First-principles data

- Ti3Te4 (No. 166): r2SCAN+rVV10 crystal density 5.896 g/cm^3, mean nearest-neighbour distance 2.798 angstrom, unit-cell parameter a 3.933 angstrom, length of lattice vector c 41.26 angstrom, avg. NN distance at the Ti site (6 neighbors) 2.848 angstrom
- B2 RuAl, -0.5% isotropic strain within the (110) plane: r2SCAN crystal density 8.073 g/cm^3, mean nearest-neighbour distance 2.569 angstrom, shortest Al–neighbor distance in the first coordination shell 2.569 angstrom, longest center-to-vertex distance in the Al coordination polyhedron 2.584 angstrom, strain component in the direction normal to (110) 0.355 % [experiment: unstrained RuAl (B2, Pm-3m): density = 7.95 g/cm³]
- A15 Nb3Si (No. 223): r2SCAN crystal density 7.689 g/cm^3, mean nearest-neighbour distance 2.624 angstrom, unit-cell parameter a 5.098 angstrom, avg. NN distance at the Nb site (14 neighbors) 2.962 angstrom [experiment: a = 5.12 Å (A15, metastable, made by explosive compression); Nb3Si (hexagonal): density = 7.8 g/cm³]
- Hf2AlC (No. 166): r2SCAN crystal density 9.949 g/cm^3, mean nearest-neighbour distance 2.446 angstrom, unit-cell parameter a 3.264 angstrom, length of lattice vector c 21.49 angstrom, avg. NN distance at the Hf site (3 neighbors) 2.261 angstrom [experiment: Hf2AlC (P63/mmc): density = 9.94 g/cm³ (theoretical density from lattice parameters)]
- BaSr3SnGe3 (No. 25): r2SCAN crystal density 4.840 g/cm^3, mean nearest-neighbour distance 3.037 angstrom, unit-cell parameter a 4.325 angstrom, unit cell dimension b 4.955 angstrom, length of lattice vector c 11.79 angstrom, avg. NN distance at the Sn site (2 neighbors) 2.768 angstrom
- Cs2TaNbO6 (No. 38): PBEsol crystal density 6.918 g/cm^3, mean nearest-neighbour distance 2.083 angstrom, unit-cell parameter a 7.885 angstrom, unit cell dimension b 6.183 angstrom, length of lattice vector c 6.258 angstrom, avg. NN distance at the Cs site (12 neighbors) 3.015 angstrom
- Ba2SiGeO6 (No. 4): PBEsol crystal density 4.811 g/cm^3, mean nearest-neighbour distance 1.861 angstrom, unit-cell parameter a 4.567 angstrom, unit cell dimension b 12.64 angstrom, length of lattice vector c 5.636 angstrom, conventional-cell β 90.19 deg
- BaSr2GaO (No. 123): r2SCAN crystal density 4.637 g/cm^3, mean nearest-neighbour distance 2.803 angstrom, unit-cell parameter a 5.116 angstrom, length of lattice vector c 5.449 angstrom, avg. NN distance at the Ga site (12 neighbors) 3.697 angstrom
- ordered Ga0.625In0.375Sb (No. 156): r2SCAN crystal density 5.540 g/cm^3, mean nearest-neighbour distance 2.701 angstrom, unit-cell parameter a 4.434 angstrom, length of lattice vector c 29.35 angstrom, avg. NN distance at the Sb site (4 neighbors) 2.729 angstrom
- wolframite-type InVO4: r2SCAN crystal density 5.791 g/cm^3, mean nearest-neighbour distance 1.832 angstrom, unit-cell parameter a 4.738 angstrom, unit cell dimension b 5.632 angstrom, length of lattice vector c 4.942 angstrom, conventional-cell β 92.14 deg [experiment: InVO4 (phase not stated): density = 4.61 g/cm³ (crystalline phase)]
- HfTiSi (No. 189): r2SCAN crystal density 8.232 g/cm^3, mean nearest-neighbour distance 2.646 angstrom, unit-cell parameter a 6.978 angstrom, length of lattice vector c 3.651 angstrom, avg. NN distance at the Hf site (11 neighbors) 2.942 angstrom
- Cu2MgO4 (No. 141): r2SCAN crystal density 4.547 g/cm^3, mean nearest-neighbour distance 1.845 angstrom, unit-cell parameter a 5.409 angstrom, length of lattice vector c 10.76 angstrom, avg. NN distance at the Mg site (4 neighbors) 1.977 angstrom
- Na3Ca3AsSb2 (No. 189): HSE06 crystal density 3.405 g/cm^3, mean nearest-neighbour distance 3.052 angstrom, unit-cell parameter a 7.886 angstrom, length of lattice vector c 4.597 angstrom, mean Ca–neighbor distance (11 nearest neighbors) 3.471 angstrom
- ZrPt2 (Immm): r2SCAN crystal density 15.25 g/cm^3, mean nearest-neighbour distance 2.802 angstrom, unit-cell parameter a 3.475 angstrom, unit cell dimension b 3.477 angstrom, length of lattice vector c 8.678 angstrom, avg. NN distance at the Zr site (12 neighbors) 2.954 angstrom
- Ge7S2Se2Te3 (No. 12): r2SCAN crystal density 5.555 g/cm^3, mean nearest-neighbour distance 2.728 angstrom, unit-cell parameter a 18.06 angstrom, unit cell dimension b 4.029 angstrom, length of lattice vector c 9.838 angstrom, conventional-cell β 111.6 deg
- HgAt (No. 216): r2SCAN crystal density 6.899 g/cm^3, mean nearest-neighbour distance 3.178 angstrom, unit-cell parameter a 7.339 angstrom, avg. NN distance at the Hg site (4 neighbors) 3.178 angstrom
- MnPt (Pmma): PBEsol crystal density 15.06 g/cm^3, mean nearest-neighbour distance 2.642 angstrom, unit-cell parameter a 4.325 angstrom, unit cell dimension b 2.739 angstrom, length of lattice vector c 4.656 angstrom, avg. NN distance at the Pt site (12 neighbors) 2.697 angstrom
- AgAlSTe (I212121): r2SCAN crystal density 4.777 g/cm^3, mean nearest-neighbour distance 2.450 angstrom, unit-cell parameter a 5.893 angstrom, unit cell dimension b 6.280 angstrom, length of lattice vector c 11.06 angstrom, avg. NN distance at the Al site (4 neighbors) 2.439 angstrom
- ZrSn2Ga (No. 139): r2SCAN crystal density 7.664 g/cm^3, mean nearest-neighbour distance 3.019 angstrom, unit-cell parameter a 4.270 angstrom, length of lattice vector c 9.468 angstrom, avg. NN distance at the Sn site (12 neighbors) 3.132 angstrom
- LaOsGe3 (No. 107): r2SCAN crystal density 9.007 g/cm^3, mean nearest-neighbour distance 2.575 angstrom, unit-cell parameter a 4.452 angstrom, length of lattice vector c 10.18 angstrom, avg. NN distance at the Os site (5 neighbors) 2.434 angstrom
- LaAgZnSb2 (P3m1): r2SCAN crystal density 6.795 g/cm^3, mean nearest-neighbour distance 2.849 angstrom, unit-cell parameter a 4.604 angstrom, length of lattice vector c 7.396 angstrom, avg. NN distance at the Sb site (4 neighbors) 2.784 angstrom
- ZnY3C (No. 221): r2SCAN crystal density 4.913 g/cm^3, mean nearest-neighbour distance 2.643 angstrom, unit-cell parameter a 4.881 angstrom, avg. NN distance at the Zn site (12 neighbors) 3.452 angstrom
- Nb2IrRh (No. 123): r2SCAN crystal density 12.68 g/cm^3, mean nearest-neighbour distance 2.792 angstrom, unit-cell parameter a 2.856 angstrom, length of lattice vector c 7.722 angstrom, avg. NN distance at the Rh site (12 neighbors) 2.816 angstrom
- SSe2 (P41212): r2SCAN crystal density 3.941 g/cm^3, mean nearest-neighbour distance 2.491 angstrom, unit-cell parameter a 6.696 angstrom, length of lattice vector c 7.143 angstrom, avg. NN distance at the S site (4 neighbors) 2.512 angstrom
- A15 V3Pd (Pm-3n): r2SCAN crystal density 7.852 g/cm^3, mean nearest-neighbour distance 2.464 angstrom, unit-cell parameter a 4.786 angstrom, mean Pd–neighbor distance (12 nearest neighbors) 2.676 angstrom [experiment: a = 4.816 Å (Cr3Si type)]
- LaTiPt2Al (No. 119): r2SCAN crystal density 9.991 g/cm^3, mean nearest-neighbour distance 2.714 angstrom, unit-cell parameter a 4.173 angstrom, length of lattice vector c 11.53 angstrom, avg. NN distance at the La site (16 neighbors) 3.405 angstrom
- YNi2Ge2 (No. 69): PBEsol crystal density 7.475 g/cm^3, mean nearest-neighbour distance 2.480 angstrom, mean Ni–neighbor distance (4 nearest neighbors) 2.325 angstrom
- CsRbAu2Te2Se4 (No. 5): r2SCAN crystal density 5.733 g/cm^3, mean nearest-neighbour distance 2.682 angstrom, unit-cell parameter a 6.907 angstrom, unit cell dimension b 12.92 angstrom, length of lattice vector c 7.898 angstrom, conventional-cell β 103.4 deg
- TiZr2S3Se3 (No. 156): r2SCAN+D3(BJ) crystal density 4.533 g/cm^3, mean nearest-neighbour distance 2.559 angstrom, unit-cell parameter a 3.652 angstrom, length of lattice vector c 17.87 angstrom, avg. NN distance at the Zr site (6 neighbors) 2.610 angstrom
- HfTaCSb (No. 186): r2SCAN crystal density 12.40 g/cm^3, mean nearest-neighbour distance 2.409 angstrom, unit-cell parameter a 3.422 angstrom, length of lattice vector c 13.03 angstrom, avg. NN distance at the Ta site (3 neighbors) 2.246 angstrom
- Sr3Sc2Au2O5Se2 (I4/mmm): r2SCAN crystal density 6.858 g/cm^3, mean nearest-neighbour distance 2.388 angstrom, unit-cell parameter a 4.127 angstrom, length of lattice vector c 28.00 angstrom, avg. NN distance at the Au site (4 neighbors) 2.795 angstrom
- SrCu5 (No. 216): r2SCAN crystal density 7.354 g/cm^3, mean nearest-neighbour distance 2.649 angstrom, unit-cell parameter a 7.154 angstrom, mean Cu–neighbor distance (6 nearest neighbors) 2.616 angstrom